Computed values

formula & space group & case & functional & remark & result \\
\hline
the aqueous cleavage of the Si-O bond of Si(OH)F2-OSiH3 (a cluster model of SiO2) by HF & - & 1 further explicit water, etchant at 1 mol/L, associative path & DLPNO-CCSD(T)/CBS//B3LYP-D4 plus ωB97M-V/SMD solvation & this method missed its lab check & relative Gibbs energy of the pre-reactive complex (25 °C, separated reactants as zero) 24.2 kJ mol⁻¹; Gibbs free energy of the first transition state (Si-F bond formation and H transfer) relative to the separated reactants at 25 °C 51.5 kJ mol⁻¹; Gibbs free energy of the first intermediate (adduct) relative to the separated reactants at 25 °C 48.0 kJ mol⁻¹; relative Gibbs energy of TS2 (hydrogen transfer, 25 °C, separated reactants as zero) 51.2 kJ mol⁻¹; relative Gibbs energy of the adduct INT2 (25 °C, separated reactants as zero) 15.8 kJ mol⁻¹; Gibbs free energy change at 25 °C from the separated reactants to the third transition state (2 H transfers) 58.9 kJ mol⁻¹ \\
m-zirconia & - & H atom occupying an O lattice site (H$_\text{O}$), 3-fold O site, q = -1, 1e20 cm⁻³ defects, no phonon-carrier scattering & r2SCAN + T-matrix and Boltzmann transport & this method missed its lab check on dopants that give free carriers; the defect's scattering is probably a little low; the change in the bonds probably reaches beyond the atoms calculated; the host's anharmonic force constants fit less well than usual; sensitive to a small gap between the defect's levels & mean phonon relaxation rate due to defect scattering at 1.5 THz 2.5 ns⁻¹; mean phonon relaxation rate due to defect scattering at 2 THz 8.7 ns⁻¹; mean phonon relaxation rate due to defect scattering at 3 THz 67 ns⁻¹; mean phonon relaxation rate due to defect scattering at 4 THz 100 ns⁻¹; mean phonon relaxation rate due to defect scattering at 6 THz 100 ns⁻¹; mean phonon relaxation rate due to defect scattering at 8 THz 110 ns⁻¹ \\
2H-aluminum nitride & - & Li atom occupying an Al lattice site complexed with a N vacancy (Li$_\text{Al}$–V$_\text{N}$), charge 0, spin 1/2, about Cs symmetry, nucleus: Al with 4 N at 1.88 to 1.91 Å, 3.0 Å from the atom with the most spin, mean of 2 alike & hybrid DFT (HSE06) & the isotropic part lacks core polarization & smallest-magnitude principal value of the ²⁷Al hyperfine tensor 6.06 MHz; ²⁷Al principal hyperfine constant A$_{ii}$ (middle in magnitude) 6.15 MHz; ²⁷Al principal hyperfine constant A$_{ii}$ (largest in magnitude) 7.57 MHz \\
α-cristobalite SiO2(101) with 4.9 single silanols per nm² & - & gain peak (mostly the scissor of CH2 bonded to two C) in the infrared difference spectrum (after less before, reacting groups only, field normal to the surface, 20 cm-1 line width) of the step O-H* + Ir(MeCp)(chd) → O-Ir(chd)* + MeCpH (chd = 1,3-cyclohexadiene), 1.6 nm² cell & r2SCAN+rVV10 & such values missed their lab check in r2SCAN+rVV10; the product may have lower forms & harmonic vibrational wavenumber ν̃ 1475 cm^-1 \\
Hf-O cleavage TS with OH⁻ in water, Hf(OH)F$_2$-OHf(OH)$_3$ cluster model of HfO$_2$ & - & 3 further explicit waters, etchant at 1 mol/L, hydrolysis; at this point: Hf-O breaks & ωB97M-V/SMD//B3LYP-D4 & - & Wiberg index of the scissile Hf–O bond to the leaving group 0.05; IAO charge on the central Hf atom 1.85 e; IAO charge q(O) of the leaving atom -0.90 e \\
amorphous In-Ga oxide (In:Ga = 3:1) & - & O atom (neighbours Ga at 1.83 Å (which has 5 O), Ga at 1.99 Å (6 O), In at 2.14 Å (5 O), In at 2.36 Å (5 O); 2.85 Å from the defect) at an O vacancy (charge 0; the missing O was bonded to 4 In; nearest metals In at 1.7 Å, In at 2.3 Å, In at 2.6 Å, In at 2.7 Å and Ga at 2.9 Å), 1 eV broadening, energy scale calibrated to ZnO's measured peak & r2SCAN with a full core hole & not checked against measurements; a learned potential made the glass; it may ionize in a larger cell & O K-edge XAS peak cross-section (1st of 3 peaks) 1.04 Mb; peak absorption cross section at the oxygen K edge (2nd peak out of 3) 0.89 Mb; O K-edge XANES intensity at the top of peak 3 of 3 (as a cross section) 0.63 Mb \\
individual Al adatom on Ag(111) at +3% (tensile) in-plane biaxial strain & - & - & DFT (PBEsol) & the same calculation in r2SCAN+rVV10 missed its lab check on metal adatoms & E$_{ads}$ (vs. isolated atom, negative = bound) -2.933 eV \\
amorphous oxide with a metal composition of In:Ga:Zn = 3:1:1 & - & O atom (bonded to 2 In and 2 Zn; to 2 In, 1 Ga and 2 Zn without the defect; 2.84 Å from the defect) at an O vacancy holding one H (charge +1; as H on metal; the missing O was bonded to 2 In and 2 Zn; nearest metals Zn at 1.7 Å, Zn at 1.8 Å, In at 2.5 Å, In at 2.7 Å and Zn at 3.6 Å) & HSE06 on r2SCAN geometries & such values missed their lab check; a learned potential made the glass & NQCC C_Q for ¹⁷O -1.79 MHz \\
pristine (110) surface of rutile TiO$_2$ & - & ordered monolayer of the carboxylic acid C12H25NO2 (R-COOH → RCOO* + H*, R = 11-aminoundecyl, H* on a surface anion) & rev-vdW-DF2 & not checked against measurements; sensitive to the slab's thickness; a small difference, which magnifies errors; at one density or more, not every molecule is bonded to the surface; at one density or more, protons moved, so the layer isn't quite the equation's product & reaction energy per additional molecule as coverage goes from 3.49 to 5.23 nm⁻² (negative if favourable) -1.8 eV \\
Zn-Hf co-doped h-BN-like Al$_{0.67}$Sc$_{0.33}$N (4.17% Zn, 4.17% Hf of cation sites), constrained to be planar & - & fully relaxed, single Al$_{28}$Sc$_{16}$Hf$_2$Zn$_2$N$_{48}$ SQS & r2SCAN+rVV10 & not checked against measurements & relative energy (wurtzite phase = 0) 55.6 meV per formula unit \\
reaction 2 AlH3(N(CH3)3)(g) + 2 WOCl4(g) → W(s) + WO2Cl2(g) + 2 AlCl3(g) + 2 N(CH3)3(g) + 3 H2(g) & - & - & CCSD(T) with measured sublimation enthalpies & - & reaction enthalpy ΔH at T = 298 K -5.31 eV \\
Ni(NO)(a) → Ni(a) + NO(a) on the Ni$_2$Al$_3$(10$\bar{1}$1) surface terminated by Al & - & - & harmonic transition-state theory on RPBE//rev-vdW-DF2 & a ligand is bound by another atom than usual & log10 of the forward rate coefficient in s⁻¹ at 200 °C 9.7; log10 of the forward rate coefficient in s⁻¹ at 300 °C 10.3; log10 of the forward rate coefficient in s⁻¹ at 400 °C 10.7 \\
monoclinic hafnium oxide & P2$_1$/c, No. 14 & C atom occupying an O lattice site complexed with a Sr atom occupying a Hf lattice site (C$_\text{O}$–Sr$_\text{Hf}$), charge -1, spin 1/2, on the O site with 3 Hf at a mean 2.08 Å, about C1 symmetry, nucleus: Hf with 6 O at 2.02 to 2.29 Å and 1 C at 2.25 Å, 2.25 Å from the atom with the most spin & hybrid DFT (HSE06) & - & local spin population from Voronoi analysis 0.011 electrons; local s-channel spin population (PAW-sphere projection) -0.001 electrons; N$_d$↑ − N$_d$↓ in the atom's PAW sphere 0.006 electrons \\
monoclinic IGZO & P2/m, No. 10 & N atom occupying an O lattice site complexed with a Si atom occupying a Ga lattice site (N$_\text{O}$–Si$_\text{Ga}$), ordered-cation model, O site with local environment Ga×2, Zn×2, mean 2.03 Å, N↑ − N↓ equivalent to 1 μB at q = +3 and 0 μB at q = +2 & HISS & the pair isn't bound at some charges; such values missed their lab check & vertical optical emission energy, conduction band to defect, charge +3 before capture 0.89 eV; vertical valence-band-to-defect transition energy, initial charge +3 3.16 eV \\
HZO & Pc, No. 7 & N atom occupying an O lattice site complexed with a Sr atom occupying a Hf lattice site (N$_\text{O}$–Sr$_\text{Hf}$), polar orthorhombic phase, Hf and Zr in alternate (001) planes, charge 0, spin 1/2, on the O site with 2 Hf and 1 Zr at a mean 2.11 Å, about C1 symmetry, nucleus: O with 1 N at 1.38 Å, 2 Zr at 2.26 to 2.35 Å and 2 Hf at 2.37 to 2.64 Å, 1.38 Å from the atom with the most spin & r2SCAN on HSE06 geometries & - & ¹⁷O NQCC -11.5 MHz; local spin population from Voronoi analysis 0.150 electrons \\
In-Zn-O in the amorphous phase (In:Zn at. ratio 1:3) & - & Zn atom (bonded to 4 O; 3.74 Å from the defect) at interstitial H (charge +1; as a hydroxyl; nearest metals Zn at 2.3 Å, Zn at 2.5 Å, Zn at 2.5 Å, Zn at 2.5 Å and In at 2.6 Å) & LAK on r2SCAN geometries & such values missed their lab check; a learned potential made the glass & zinc-67 quadrupolar coupling C_Q 13.8 MHz \\
a free-standing (-111) film of 6 cation layers cut from monoclinic (P21/c) Hf0.5Zr0.5O2 & - & Hf and Zr in alternate planes, bare, doped with 2 Sc for Hf and 1 O vacancy per 44 Å² cell, dopants in the outermost cation layer & r2SCAN+rVV10 & not checked against measurements; the k-mesh can miss a band edge & IE (dopant-side face) 6.00 eV; ionization energy I of the face farther from the dopants 6.84 eV; surface electron affinity on the side of the slab closer to the dopants 2.06 eV; electron affinity of the far surface 2.90 eV; calculated VBM–CBM gap (counting any surface states) 3.94 eV \\
orthorhombic platinum silicide & Pnma, No. 62 & isolated [010] nanowire with a diameter of 1.35 nm, made, wire stoichiometry Pt$_{17}$Si$_{17}$, 34 atoms in the 1D unit cell, temperature 300 K, axial current flow & PBEsol on rescaled r2SCAN geometries & not checked against measurements & Sharvin conductance at a Fermi-level offset of -0.2 eV 8.43 G₀; Sharvin conductance at a Fermi-level offset of -0.1 eV 9.59 G₀; Sharvin conductance at a Fermi-level offset of +0.1 eV 7.64 G₀; Sharvin conductance at a Fermi-level offset of +0.2 eV 7.40 G₀ \\
amorphous In-Zn oxide (In:Zn = 1:1) & - & Zn atom (bonded to 4 O; 2.74 Å from the defect) at an O vacancy (charge +2; the missing O was bonded to 2 In and 2 Zn; nearest metals In at 2.4 Å, In at 2.7 Å, Zn at 2.7 Å, Zn at 2.7 Å and Zn at 2.7 Å) & HSE06 on r2SCAN geometries & such values missed their lab check; a learned potential made the glass & zinc-67 quadrupolar coupling C_Q 25.1 MHz \\
gaseous Fe(C2Me2)(CO)4 & - & name: (2-butyne)tetracarbonyliron & ωB97M-V//ωB97X-D3(BJ) & - & energy of the optimised cation relative to the vertically ionised molecule -0.96 eV \\
Ga-Zn-O in the amorphous phase (Ga:Zn at. ratio 1:1) & - & O atom (bonded to 1 Ga and 3 Zn; 3.71 Å from the defect) at an O vacancy holding two H (charge 0; as two H on metals; the missing O was bonded to 2 Ga and 1 Zn; nearest metals Ga at 1.7 Å, Ga at 2.0 Å, Zn at 2.4 Å, Zn at 3.0 Å and Zn at 3.3 Å) & HSE06 on r2SCAN geometries & such values missed their lab check; a learned potential made the glass & NQCC C_Q for ¹⁷O -3.23 MHz \\
In-Zn-O in the amorphous phase (In:Zn at. ratio 5:1) & - & O atom (bonded to 3 In and 1 Zn; 3.01 Å from the defect) at an O vacancy holding two H (charge 0; as two H on metals; the missing O was bonded to 3 In; nearest metals In at 1.8 Å, In at 2.3 Å, In at 2.4 Å, In at 3.1 Å and In at 3.3 Å) & HSE06 on r2SCAN geometries & such values missed their lab check; a learned potential made the glass; the sign means little, as η is near 1 & NQCC C_Q for ¹⁷O -3.43 MHz \\
Ru2Al3 & I4/mmm & Cl on Al's site near Al on Ru's site & DFT (PBEsol) & not checked against measurements & formation energy relative to that of off-center Cl on Ru's site -0.29 eV \\
Hf-site Mg near the a-HfO$_2$/a-SiO$_2$ interface & - & distance to interface 2 = 0.2 Å, in a-SiO$_2$, O coordination number 7 & hybrid DFT (HSE06) & one site in one model; includes a wider rearrangement of the stack; involves a charge at which the stack's own anions bond to each other; not converged with the cell's size; this method missed its lab check & (0/-2) charge transition level above the a-HfO$_2$ VBM 1.45 eV; energy from the 0/-2 transition level up to the amorphous HfO$_2$ CBM 4.11 eV; (0/-2) charge transition level above the a-SiO$_2$ VBM 1.91 eV; energy from the 0/-2 transition level up to the amorphous SiO$_2$ CBM 5.56 eV \\